PBEsol on HSE06 geometries gives O on N's site next to a vacancy of Ga in wurtzite GaN (P63mc) (charge +1, spin 3/2, about Cs symmetry, nucleus: Ga with 4 N at 1.93 to 1.95 Å, 1.93 Å from the atom with the most spin) (remark: a state with opposed spins is lower; the ground state is unsure) a quadrupole coupling eQVzz/h of ⁶⁹Ga of 10.4 MHz and a net spin on the atom (in its Voronoi cell) of -0.001 electrons.